Computed values

crystal; system; theory; remark; infrared intensity (per cell, field normal to the surface) [km/mol]
α-cristobalite SiO2(101) with 4.9 single silanols per nm²; "band of the O-H stretch of OH bonded to Hf (the higher in wavenumber of 2 such; one mode per cell) at the reacting site after the step Hf-O-H* + Ti(OMe)4 → Hf-O-Ti(OMe)3* + MeOH (earlier: HfCl4 binds at O-H and loses Cl as HCl, then H2O replaces the grafted group's Cl with OH, releasing HCl (three times)), 1.6 nm² cell"; rev-vdW-DF2; "not checked against measurements; the product may have lower forms"; 5.9